We ran PBEsol on InGaAlSb3 (P3m1) and found that its softest optical mode frequency at q = 0 (negative if unstable) is 33.82 cm^-1. We ran PBE+D3(BJ) on InGaSe2 (No. 160) and found that its softest optical mode frequency at q = 0 (negative if unstable) is 45.62 cm^-1.